Compound; Space group; Case; Theory; Remark; Mean electronic relative permittivity; Long-wavelength refractive index (mean over directions)
monoclinic O₂S₃Sb₂Sr₂; C2/m; +2.4% biaxial strain in (001), no Poisson relaxation; PBEsol; doubtful; 8.954; 2.992
Mg2Cd2ZnS5; Cm; -; PBEsol; -; 5.276; 2.297